Calculated properties

G0W0 with spin-orbit coupling gives CaZn4Te5 in P3m1 a computed band gap of 2.03 eV.
DFT (r2SCAN) predicts that Sr24Nb15SbO64 in R3m has a computed band gap of 4.49 eV.